Computed values

According to EAM (force field), FePt2Ni2 (R3m, #160) has an atomic volume of 12.4 A^3/atom.
According to LDA, Li8TeS3 (Pm-3m, #221) has a mean electronic dielectric constant ε∞ of 4.299, a zero-frequency electronic refractive index (directional average) of 2.074 and an extraordinary minus ordinary refractive index of 0.000.
At the PBEsol level, a F_i[0] center in ScPbIO6 (P312, #149) (27-atom cell, from the pure elements) shows an E_f of -1.02 eV.
At the PBEsol level, La3Pt3P2 (Cmcm, #63) (remark: without LO-TO splitting) shows a highest phonon wavenumber at q = 0 (without LO–TO splitting) of 334 1/cm.
At the MACE-MPA-0 (machine-learned potential) level, a Mn_Al center in tetragonal Pt3Al (P4/mbm, #127) (1 in 8) shows an energy of substitution of 1.60 eV.
According to r²SCAN, Pt4Cu (I4/m, #87) has a heat of formation of -0.09 eV/atom.
According to rVV10, a Se_Pb[0] center in a sheet of PbSnSe2 (36-atom cell, from the pure elements) has an E_f of 1.19 eV.
According to MS-B86bl, the (100) surface of B11 TiAu (P4/nmm) (6.6 Å film) (remark: doubtful: it includes the strain energy of another functional's geometry) has a surface energy of 1.97 J/m2.
At the PBEsol level, a Se_S center (site 2 of 4) in Y5S7 (C2/m, #12) (1 in 21) shows a N(E) within ~0.4 eV of EF of 0.176 states/eV per atom.
At the LDA level, In substituting for Sc in ScTe (P63/mmc) (1 in 16) (remark: doubtful: it includes the strain energy of another functional's geometry) shows an energy of substitution of 2.51 eV.
At the PET-MAD-S 1.6 (machine-learned potential) level, SrMg4AgZn2 (R-3m, #166) shows an elastic constant C44 of 17.25 GPa and a Poisson's ratio from the Hill-averaged bulk and shear moduli of 0.294.
At the SevenNet-0 (machine-learned potential) level, CaIrAl3Ga3 (P4mm, #99) shows an atomic volume of 19.2 A^3/atom.
According to r²SCAN, the (110) face of fluorite NpO2 (7.5 Å film) has a CBM depth below vacuum of 2.65 eV.
At the PBEsol level, a Ga_Mg center in MgZn4S4Se (Imm2, #44) (1 in 5) (remark: doubtful: the moment doesn't fit the electron count, so bands are partly filled on this k-mesh) shows a net spin magnetization integrated over the cell of 0.778 μ_B and a maximum atom-resolved spin moment of 0.187 μ_B.
According to PET-OMat-S (machine-learned potential), NbMo3Cu2Al6 (P3m1) has an aggregate shear-wave velocity VS of 3.740 km s⁻¹ and a Debye temperature ΘD from the average sound velocity of 506.6 K.
At the r²SCAN level, a S_Se[0] center in a sheet of Ga4TeSeS2 (32-atom cell) (remark: doubtful) shows a valence band maximum below the vacuum level of 5.85 eV.
At the r²SCAN level, a F_O center in cubic spinel CuRh2O4 (1 in 16) (remark: doubtful: the cells may differ in a second way, such as a distortion that only some of them made, so their differences needn't come from the stated change) shows an energy of substitution of -0.78 eV.
According to r²SCAN, Ge3Si (P3) has a theoretical maximum bandgap in the neighbourhood of the Fermi energy of 0.394 eV and a theoretical energy gap between occupied and unoccupied states of 0.394 eV.
According to LDA, an O_N center in LiUN2 (I41/amd, #141) (1 in 16) (remark: doubtful: it includes the strain energy of another functional's geometry) has an energy of substitution of -2.51 eV.
According to optPBE-vdW, a S_Cl center (2-fold site) in K2NaIrCl6 (I4/m, #87) (1 in 18) has a net spin magnetization integrated over the cell of 1.001 μ_B and a maximum atom-resolved spin moment of 0.327 μ_B.
According to HSE06, the (001) face of SrCa2Ir (Cmcm, #63) (9.2 Å film) (remark: doubtful: it includes the strain energy of another functional's geometry) has a surface energy of 0.45 J/m2.
At the OFR2 level, a v_S[0] center (site 3 of 5) in CdHg3ZnS5 (Cm, #8) (30-atom cell, from the pure elements) (remark: doubtful: it includes the strain energy of another functional's geometry) shows an E_f of 1.42 eV.
At the PBEsol level, a W_Nb center in Ta5Nb2MoC8 (C2/m, #12) (1 in 4) shows an energy of substitution of 1.58 eV.
According to rev-vdW-DF2, Hf2Nb3TiC6 (C2/m) has a N(E) within ~0.4 eV of EF of 0.311 states/eV per atom.